Simulation summary

Formula	Case	Theory	Remark	Log10 of the backward rate constant in s⁻¹ (300 °C, per site at unit coverages)
reaction Rh(EtCp)(cod)* → Rh(cyclo[CH2CH2CHCHCH2CHCHCH])(EtCp)* + H* on Rh(111)	cod: 1,5-cyclooctadiene	harmonic transition-state theory on r2SCAN+rVV10//rev-vdW-DF2	the same calculation in rev-vdW-DF2 missed its lab check on barriers; an adsorbate's ring lies on the surface, and has nearly left its metal; the slab's lower magnetic state isn't used	-11.1
HCOOH* dissociation to COOH* + H* on C$_{2}$H$_{5}$/Ru(10$\bar{1}$5) with 5.9 C$_{2}$H$_{5}$ species/nm²	slab area 1.35 × 10⁻¹⁴ cm² per cell	harmonic transition-state theory on optB88-vdW//rev-vdW-DF2	the same calculation in rev-vdW-DF2 missed its lab check on clean surfaces' barriers; the layer rearranges into a lower form than its reference; the layer rearranges into a higher form than its reference, and a lower one may exist; the layer has a lower arrangement that the search missed; the search may have missed a lower arrangement of the layer	0.2